Calculated properties

r²SCAN+rVV10 gives a single C adatom on bare GaAs(110) (remark: the adatom is metastable, as it's lower once it enters or rearranges the surface) a shortest distance to an Ga atom at the most stable adsorption site of 1.82 Å, a z<sub>ad</sub> − z<sub>top</sub>(clean) at the lowest-energy site of -0.81 Å, a Bader charge at the most stable site of -1.25 e and an absolute Hirshfeld spin moment of the adatom at its most stable site of 0.00 Bohr magnetons.